Computed values

According to SevenNet-0 (machine-learned potential), a neutral S monovacancy (next to 1 Ta and 2 Ti) in monoclinic TiSnTaS₆ [Cm, monoclinic] (27-atom host supercell, chemical potentials taken from the elemental phases) (remark: doubtful: it includes the strain energy of another functional's geometry) has a formation energy of 2.02 eV.

According to MACE-MPA-0+D3(BJ) (machine-learned potential), neutral antisite S on the Te sublattice (next to 1 Ga and 2 In) in monoclinic In₂Ga₂STe₅ [Cm, monoclinic] (30-atom host supercell, chemical potentials taken from the elemental phases) has a formation energy of -0.65 eV.

According to PBEsol, neutral antisite Pt on the Ta sublattice in tetragonal TaMnPt₂ [P4/mmm, tetragonal] (32-atom host supercell, chemical potentials taken from the elemental phases) has a formation energy of 1.11 eV.

At the PBEsol level, neutral antisite Ta on the Ti sublattice in tetragonal TiTaSb [I4/mmm, tetragonal] (30-atom host supercell, chemical potentials taken from the elemental phases) shows a formation energy of 1.11 eV.

At the r2SCAN+SOC level, a neutral Si monovacancy in tetragonal SrPd₂GaSi [P4/nmm, tetragonal] (40-atom host supercell, chemical potentials taken from the elemental phases) (remark: doubtful: it includes the strain energy of another functional's geometry) shows a formation energy of 1.43 eV.

According to r2SCAN+D3(BJ), a neutral Te self-interstitial in rhombohedral Sr₄Te₃ [R-3m, rhombohedral] (Sr-rich limit, 28-atom supercell) (remark: doubtful) has a formation energy of -0.17 eV.

At the vdW-DF3-opt2 level, neutral antisite Zn on the Cd sublattice (site 1 of 2) in orthorhombic Cd₃ZnO₄ [Cmmm, orthorhombic] (32-atom host supercell, chemical potentials taken from the elemental phases) (remark: doubtful: it includes the strain energy of another functional's geometry) shows a formation energy of -0.42 eV.

According to r²SCAN, a neutral Mn monovacancy in tetragonal YMn₂Al₅ [I4/mmm, tetragonal] (32-atom host supercell, chemical potentials taken from the elemental phases) has a formation energy of 1.40 eV.